Simulation summary

## K4SrSe2F2 (space group #123)
LDA results
theoretical E_g: 1.05 eV

## BaZrNi10 (space group #191)
PET-OMat-S (machine-learned potential) results
elastic stiffness coefficient c44: 61.15 GPa

## BiAl3O6 (space group #146)
revPBE results
CBM effective mass: 0.61 m_0

## MgZn5S3Se3 (space group P3m1)
PBEsol results
volume per atom: 21.4 Å^3/atom

## zinc-blende Sn0.5Ge0.5
GFN1-xTB (tight binding) results
bulk modulus: 65 GPa

## Zr6AlSb (space group #12)
PBEsol results
density of states N(E) averaged over approximately E_F ± 0.2 eV: 1.087 states/eV per atom

## L21 TiNi2In, +1.5% isotropic strain within the (001) plane
r²SCAN results
crystal density: 8.225 g/cm³
average nearest-neighbor distance ⟨d_NN⟩: 2.639 Å
shortest bond length from In to its first coordination sphere: 2.639 Å
first-shell In bond distance (max.): 2.639 Å
ε_zz (z normal to the (001) plane): -1.930 %

## MoSeTe (space group R3m)
vdW-DF2 results
lowest zone-centre optic mode frequency (negative when imaginary): 123.4 cm^-1